ZnO [F-43m]
functional: DD-RSH-CAM with spin-orbit coupling
calculated difference between the lowest direct and fundamental band gaps (E_dir − E_g) in DD-RSH-CAM: 0.00 eV

orthorhombic La2ZnO4 [Pnma]
functional: DD-RSH-CAM with spin-orbit coupling
calculated difference between the lowest direct and fundamental band gaps (E_dir − E_g) in DD-RSH-CAM: 0.03 eV

zircon scandium orthovanadate
functional: DD-RSH-CAM
calculated difference between the lowest direct and fundamental band gaps (E_dir − E_g) in DD-RSH-CAM: 0.00 eV

orthorhombic CaSc2Te4 [Pnma]
functional: DD-RSH-CAM with spin-orbit coupling
calculated difference between the lowest direct and fundamental band gaps (E_dir − E_g) in DD-RSH-CAM: 0.00 eV

triclinic ZnH8C6O4 [P-1]
functional: DD-RSH-CAM with spin-orbit coupling
calculated difference between the lowest direct and fundamental band gaps (E_dir − E_g) in DD-RSH-CAM: 0.00 eV

monoclinic ZnH4C4O4 (zinc succinate) [C2/c]
functional: DD-RSH-CAM with spin-orbit coupling
calculated difference between the lowest direct and fundamental band gaps (E_dir − E_g) in DD-RSH-CAM: 0.03 eV

monoclinic ScSe2 [C2/m]
functional: DD-RSH-CAM with spin-orbit coupling
calculated difference between the lowest direct and fundamental band gaps (E_dir − E_g) in DD-RSH-CAM: 0.82 eV

Na2Cd3F8 [R-3m]
functional: DD-RSH-CAM with spin-orbit coupling
calculated difference between the lowest direct and fundamental band gaps (E_dir − E_g) in DD-RSH-CAM: 0.00 eV